Simulation summary

According to GFN1-xTB (tight binding), monoclinic Ge1 N8 Si4 Sn1 (Pm, no. 6) (ε_biax = +2.4% in the (001) plane) has a m_e* of 1.61 m_0.
According to HSE, monoclinic CdMnTe2 (cadmium manganese telluride) (Cm, no. 8) (uniaxially strained by +3% along [100], zero transverse strain) has a magnetic moment of 0.00 Bohr magnetons per atom.
According to PBE+U, NiZn2MoO6 (R3) has a largest on-site spin moment of 1.790 Bohr magnetons.
At the r²SCAN level, trigonal Au1 B1 Br1 N1 (P3m1, no. 156) (same cell size and shape as AuBNCl) shows an average v_F of 2.049 10⁵ m/s.